Calculated properties

## Au4Sn3Bi intermetallic (space group No. 65)
r2SCAN results
states at the Fermi level per eV per atom of its element (Au 5d): 0.095
states at the Fermi level per eV per atom of its element (Sn 5s): 0.067
states at the Fermi level per eV per atom of its element (Sn 5p): 0.60
states at the Fermi level per eV per atom of its element (Bi 6s): 0.021
states at the Fermi level per eV per atom of its element (Bi 6p): 0.70

## ThCs2Po3 (space group No. 12)
r2SCAN+rVV10 results
energy of formation: -1.21 eV/atom

## Ag2NbO6P (space group No. 12)
r2SCAN results
field gradient Vzz (P): -1.88 ×10²¹ V/m²
field gradient's asymmetry (P): 0.44

## Mg3RhZn intermetallic (space group No. 59)
r2SCAN results
volume: 18.1 Å³/atom